Calculated properties

When the NiCoGe₂(010) surface (space group Pmc2₁) (17.8 Å thin film) is calculated with PBE, the work function Φ is 4.41 eV.
When a (001)-cut slab of TiC (ca. 11 Å thick, outermost titanium exchanged for vanadium) is calculated with vdW-DF2, the work function Φ is 4.31 eV.